DFT results

orthorhombic Hf0.5Zr0.5O2 between TiN(111) electrodes with 5.6 more O per nm², Ti atom (bonded to 3 O at 2.04 to 2.20 Å and 3 N at 2.07 to 2.14 Å; bonded to the added O; in the electrode's outer plane that the polarization points away from) at interstitial O (1.5 Å into the orthorhombic Hf0.5Zr0.5O2 from the electrode's outer plane that the polarization points away from) in a stack
functional: LAK ΔSCF on r²SCAN geometries
remark: atoms' shifts narrowly missed their lab check; one small model of the interface; the oxide has a head-to-head domain wall; includes a wider rearrangement of the stack; atoms move off their sites
Ti 2p3/2 XPS peak position in binding energy (EF = 0, calibrated to one measured peak): 455.09 eV
ΔEB(Ti 2p) relative to the electrode-interior average without the defect: 0.07 eV

TiN(001)/a-HfO₂/TiN(001) stack, Ti atom (bonded to 5 N at 2.03 to 2.12 Å; 2.2 Å from the defect's centre; 2.1 Å into the electrode from the electrode's other outer plane) at an N vacancy (4.2 Å into the electrode from the electrode's outer plane) in a stack
functional: LAK ΔSCF on r²SCAN geometries
remark: atoms' shifts narrowly missed their lab check; one small model of the interface; the stack has a lower, rebuilt form
Ti 2p3/2 XPS peak position in binding energy (EF = 0, calibrated to one measured peak): 454.69 eV
ΔEB(Ti 2p) relative to the electrode-interior average without the defect: -0.37 eV

hydroxylated anatase TiO₂(001) at a terminal OH coverage of 4.7 nm⁻², surface Ti atom (bonded to 5 O, and to O of the adsorbate; 1.6 Å below the adsorbate-free surface's top heavy atom) beside intact adsorbed MeCHO, coverage 0.78 × 10¹⁴ cm⁻²
functional: r²SCAN ΔSCF on r²SCAN+rVV10 geometries
remark: the real surface's full reconstruction is left out; its calibration, in a metal, may not carry over; at best metastable, as a reacted form is lower; less sure for a transition metal in a compound
Ti 2p3/2 core-level binding energy (CLBE, from the surface's pre-adsorption vacuum level, aligned to one measured peak): 463.45 eV

bare (100) face of TiN, surface Ti atom (bonded to 5 N, and to N of the adsorbate; 0.1 Å below the adsorbate-free surface's top heavy atom) beside the adsorbed product of the step SiH2(NHtBu)2 → SiH2(NHtBu)* + NHtBu*, coverage 0.86 × 10¹⁴ cm⁻²
functional: PBEsol ΔSCF on r²SCAN+rVV10 geometries
remark: its lab check passed, but had no case like this; the program warned about the relaxation's electronic state; its calibration, in a metal, may not carry over; the product may have lower forms
Ti 2p3/2 core-level binding energy (CLBE, Fermi-level reference, aligned to one measured peak): 454.74 eV